First-principles data

formula, space group, case, method, remark, result
InV2Nb, "P4/mmm, no. 123", -, PBEsol, -, density of states within about 0.4 eV of the Fermi level 0.851 states/eV per atom; highest zone-centre vibration of the computed cell 285.9 cm⁻¹; energy of mixing from Nb3In and V3In in the P4/mmm structure 29.61 meV/atom
Pd2SrBaSi2Ge4, "Amm2, no. 38", -, PBEsol, -, density of states within about 0.4 eV of the Fermi level 0.345 states/eV per atom; shear modulus (Hill average) 42.06 GPa; Young's modulus (Hill average) 108.5 GPa; highest zone-centre vibration of the computed cell 309.3 cm⁻¹; energy of mixing from BaPdSiGe2 and SrPdSiGe2 in the I4mm structure 1.518 meV/atom; Poisson's ratio (Hill average) 0.290
Sc6As2PSe3, "C2/m, no. 12", "ε = +2.4% along [100], all other strain components zero", LDA, -, "density of states within about 0.4 eV of the Fermi level 0.390 states/eV per atom; energy relative to the unstrained cell 6.505 meV/atom; uniaxial stress, positive in tension 4.459 GPa"
YPd3Au2, Cmmm, -, PBEsol, -, density of states within about 0.4 eV of the Fermi level 0.529 states/eV per atom; highest zone-centre vibration of the computed cell 275.5 cm⁻¹
CuZnSr3O5, "Imm2, no. 44", -, r2SCAN-L, -, density of states within about 0.4 eV of the Fermi level 0.076 states/eV per atom
Au4Si, "I-42m, no. 121", -, HSE06, -, density of states within about 0.4 eV of the Fermi level 0.095 states/eV per atom
AlGa2N2Sb, "Cm, no. 8", -, HSE06, -, density of states within about 0.4 eV of the Fermi level 0.155 states/eV per atom
orthorhombic SnTi3, -, -, LDA, -, density of states within about 0.4 eV of the Fermi level 1.199 states/eV per atom
GaCe3N, "Pm-3m, no. 221", -, PBEsol, -, density of states within about 0.4 eV of the Fermi level 2.637 states/eV per atom; spin polarisation near the Fermi level 33.29 %; largest spin moment on one atom 0.457 μB
Ta3Nb2Mo, Cmmm, -, TM, -, density of states within about 0.4 eV of the Fermi level 1.178 states/eV per atom
Si6GeCSn4, "C2, no. 5", -, LDA, -, density of states within about 0.4 eV of the Fermi level 0.148 states/eV per atom
BiNi6Sb, "Cmmm, no. 65", -, LDA, -, density of states within about 0.4 eV of the Fermi level 0.836 states/eV per atom
In4AgAu, "P4/mmm, no. 123", -, HSE06, -, density of states within about 0.4 eV of the Fermi level 0.299 states/eV per atom; highest zone-centre vibration of the computed cell 151.1 cm⁻¹
ZnMnHg2S2Se2, "Cm, no. 8", -, optB88-vdW, not the ground state, density of states within about 0.4 eV of the Fermi level 0.054 states/eV per atom; spin polarisation near the Fermi level 85.49 %; largest spin moment on one atom 4.248 μB
La2SnPbO2, P4mm, -, BEEF-vdW, doubtful, density of states within about 0.4 eV of the Fermi level 0.321 states/eV per atom
AgAuSc, "P4/mmm, no. 123", -, optB86b-vdW, -, density of states within about 0.4 eV of the Fermi level 0.386 states/eV per atom